Simulation summary

We ran PBEsol on the strontium hafnium lead oxide Sr2HfPbO6 (P4/mmm, No. 123) (remark: doubtful) and found that its hole mass (harmonic mean over directions) is 0.558 m_e.